DFT (r2SCAN) run on amorphous In-Ga-Zn-O (In:Ga:Zn = 1:3:6), O atom (neighbours Ga at 1.85 Å (which has 4 O), Zn at 2.02 Å (4 O), In at 2.23 Å (5 O); 2.41 Å from the defect) at an O vacancy (charge +1; the missing O was bonded to 1 In, 2 Ga and 1 Zn; nearest metals Ga at 1.7 Å, Zn at 1.9 Å, In at 2.5 Å, Ga at 2.7 Å and Ga at 3.0 Å) (remark: not checked against measurements; a learned potential made the glass; it may ionize in a larger cell; this form is never the stable one in HSE06) finished: isotropic ¹⁷O hyperfine coupling = -54.3 MHz, principal ¹⁷O hyperfine value (smallest in size) = -50.2 MHz, principal ¹⁷O hyperfine value (middle in size) = -50.7 MHz, principal ¹⁷O hyperfine value (largest in size) = -62.0 MHz